DFT results

We ran r2SCAN+rVV10 on ZrCl [P-3m1] and found that its C44 is 9.9 GPa.
When ScMnZn4 [F-43m, cubic] is calculated with r2SCAN + SOC, the orbital moment μL of Mn with magnetisation parallel to [1 −1 1] is 0.010 Bohr magnetons and the orbital moment μL of Mn with magnetisation parallel to [110] is 0.012 Bohr magnetons.
When SrIrCu3 [Cmcm, orthorhombic] is calculated with r2SCAN, the modulus of the iridium nuclear quadrupole coupling e²Qq/h is 159 MHz and the highest Ir NQR frequency is 84.8 MHz.
When CaRh3Cu2 [P6/mmm, hexagonal] is calculated with r2SCAN + SOC, the orbital magnetic moment of rhodium with spins along c is 0.049 Bohr magnetons and the μ_orb of Rh (spins ∥ a) is 0.066 Bohr magnetons.
We ran r2SCAN on HfMoCr [Imma, orthorhombic] (remark: The state that began with all its spins parallel has lost its moments, and lies 49 meV per spin above this order in r2SCAN, which is far less than parallel spins do in the model. So its spins don't follow the model, and none of these values can be relied on) and found that its velocity of the slowest spin waves is 74 km/s.
When Na4FePtO6 [C2, monoclinic] is calculated with r2SCAN+U, the √⟨u²⟩ per Cartesian component for Na at 0 K is 0.060 angstrom, the √⟨u²⟩ per Cartesian component for Fe at 0 K is 0.040 angstrom, the √⟨u²⟩ per Cartesian component for Pt at 0 K is 0.026 angstrom and the √⟨u²⟩ per Cartesian component for O at 0 K is 0.055 angstrom.
We ran r2SCAN on Ca2Cu [C2/m, monoclinic] and found that its worst-axis ρ0λ is 29.2 ×10⁻¹⁶ Ω m².
We ran r2SCAN + SOC on FeRh2Zn [P4/mmm] and found that its magnetocrystalline anisotropy energy per unit volume is -0.31 MJ/m³ and its magneto-crystalline anisotropy energy E_MCA is -0.10 meV per magnetic atom.
We ran HSE06 on Ba2CaPdO6 [Fm-3m, cubic] and found that its maximum absolute site-projected moment within Pd spheres is 0.49 Bohr magnetons and its maximum absolute site-projected moment within O spheres is 0.30 Bohr magnetons.
When VCrPt2 [P4/mmm, tetragonal] is calculated with r2SCAN, the principal EFG component Vzz at the Pt site is -1.08 ×10²¹ V/m² and the EFG asymmetry parameter η at the Pt site is 0.80.
We ran HSE06 + SOC on electron carriers in IrGa2 [Cmcm, orthorhombic] and found that its thermoelectric power (TEP) at 300 K with doping of 1e+20 per cubic centimetre is 1 uV/K and its thermoelectric power (TEP) at 300 K with doping of 1e+21 per cubic centimetre is 4 uV/K.
We ran r2SCAN+rVV10 with HSE06 band edges on BeSe(100) covered by Bi2S3(100) and found that its band offset CBM(film) − CBM(substrate) is -2.95 eV.
We ran r2SCAN+rVV10 shifted to the HSE06 gap on C10H4O2S4 [P-1] and found that its absorption coefficient at 589 nm from direct transitions is 4.0 per μm.
When MnPd9Cu2 [P4/mmm, tetragonal] is calculated with r2SCAN + SOC, the orbital magnetic moment of manganese with spins along c is 0.013 Bohr magnetons and the μ_orb of Mn (spins ∥ a) is 0.015 Bohr magnetons.
We ran r2SCAN on V4Ru3Pt2 [C2/m, monoclinic] and found that its Curie transition temperature is 97 K, its mean-field estimate of the ordering temperature is 182 K, its Curie–Weiss temperature is 180 K, its spin stiffness D is 197 meV Å² and its exchange stiffness coefficient is 1.4 pJ/m.
We ran r2SCAN + SOC on CrVWO6 [P-31c, trigonal] and found that its magnetocrystalline anisotropy energy per unit volume is -0.35 MJ/m³ and its magneto-crystalline anisotropy energy E_MCA is -0.10 meV per magnetic atom.
We ran r2SCAN with HSE06 band edges on a Cl_O center in Ag2BiO3 [Pnn2, orthorhombic] (4c site (0.11, 0.71, 0.51), in equilibrium with the host's decomposition products) (remark: further charges may be stable) and found that its charge-state +1 formation energy (EF at the VB maximum) is 0.70 eV.
We ran r2SCAN on Ca3Ni6Si2 [Im-3m, cubic] and found that its distance to the convex hull is 36 meV/atom, its cohesive energy per atom is 4.35 eV atom⁻¹, its electronic DOS g(EF) is 0.47 per eV per atom and its bare linear specific-heat coefficient γb is 12.1 mJ/(mol K²).
We ran r2SCAN on the 197Au Mössbauer spectrum of Sc3AuC [I4/mcm] and found that its quadrupole splitting (QS) at the Au site is -0.57 mm/s, its principal EFG component Vzz at the Au site is -5.37 ×10²¹ V/m² and its EFG asymmetry parameter η at the Au site is 0.00.
When Fm-3m PbS(111) on R3m MoS2(0001) is calculated with r2SCAN+rVV10 with HSE06 band edges (remark: this method missed its lab check), the band offset CBM(film) − CBM(substrate) is 0.02 eV.
We ran HSE06 on BaSrScO4 [I4mm] and found that its maximum absolute site-projected moment within O spheres is 0.58 Bohr magnetons.
When FeAuI4 [I-4, tetragonal] is calculated with r2SCAN + SOC, the orbital magnetic moment of iodine with spins along c is 0.022 Bohr magnetons and the μ_orb of I (spins ∥ a) is 0.022 Bohr magnetons.
We ran r2SCAN with HSE06 band edges on a Ti_Ca center in CaTi2O5 [Pbam, orthorhombic] (remark: further charges may be stable) and found that its (2+/+) level's depth below the conduction band minimum is 0.74 eV.
We ran r2SCAN on half-Heusler HfNiSn [F-43m] and found that its hole-polaron mass m_pol is 0.74 m_0.
We ran r2SCAN on Pd3PtAl4 [R3, rhombohedral] and found that its principal EFG component Vzz at the Pt site is -0.67 ×10²¹ V/m² and its EFG asymmetry parameter η at the Pt site is 0.00.
We ran r2SCAN + SOC on Sc2FeNiC [P4/mmm, tetragonal] and found that its magnetocrystalline anisotropy energy per unit volume is -0.067 MJ/m³ and its magneto-crystalline anisotropy energy E_MCA is -0.031 meV per magnetic atom.
We ran r2SCAN on FeCoIr2 [P4/mmm, tetragonal] and found that its EFG asymmetry parameter η at the Fe site is 0.80.
When PbCo(PO4)2 [C2/m] is calculated with r2SCAN+U, the average net Bader charge per Pb atom is 2.29 e, the average net Bader charge per Co atom is 1.51 e, the average net Bader charge per P atom is 3.87 e and the average net Bader charge per O atom is -1.44 e.
When a Bi_La center in glassy O60La20Al20 is calculated with HSE06 (remark: this method failed its lab check; a learned potential made the glass), the site-to-site spread (1σ) of the (+1/0) transition level above the valence band maximum is 0.13 eV and the site-to-site spread (1σ) of the (0/-1) transition level above the valence band maximum is 0.20 eV.
We ran r2SCAN+rVV10 with HSE06 band edges on a H_i center in Ba4O3 [P-43m, cubic] (in the growth regime where the defect forms most readily) and found that its formation energy ΔEf with the Fermi level at the center of the bandgap is 0.42 eV.
When MnInGaO4 [Imma, orthorhombic] is calculated with r2SCAN+U, the rms displacement of Ga along the a axis at 298 K is 0.064 angstrom, the rms displacement of Ga along the b axis at 298 K is 0.064 angstrom, the square root of the c-axis mean-square displacement (MSD) of Ga at 298 K is 0.064 angstrom, the rms displacement of O along the a axis at 298 K is 0.076 angstrom, the rms displacement of O along the b axis at 298 K is 0.073 angstrom and the square root of the c-axis mean-square displacement (MSD) of O at 298 K is 0.075 angstrom.
We ran r2SCAN+rVV10 on Fm-3m NdTe(100) on P41212 SiO2(001) (remark: this method failed a lab check: work of separation) and found that its work of separation is 0.50 J m-2.